First-principles data

- rutile SnO2, gallium substitutional on tin paired with a niobium substitutional on tin, charge +1, spin 1/2, about Cs symmetry, nucleus: Sn with 6 O at 2.06 to 2.07 Å, 4.67 Å from the atom with the most spin: HSE06 (remark: the isotropic part lacks core polarization) isotropic ¹¹⁹Sn hyperfine coupling constant A_iso 13.0 MHz, anisotropic ¹¹⁹Sn hyperfine coupling constant b (A∥ = a + 2b) 0.37 MHz
- monoclinic HfO2, tin substitutional on hafnium paired with a copper interstitial, charge +2, spin 1/2, about C1 symmetry, nucleus: Sn with 7 O at 2.03 to 2.37 Å and 1 Cu at 2.53 Å, part of the defect, 2.53 Å from the atom with the most spin: r²SCAN on HSE06 geometries (remark: the isotropic part lacks core polarization) isotropic ¹¹⁹Sn hyperfine coupling constant A_iso 32.2 MHz, anisotropic ¹¹⁹Sn hyperfine coupling constant b (A∥ = a + 2b) -1.32 MHz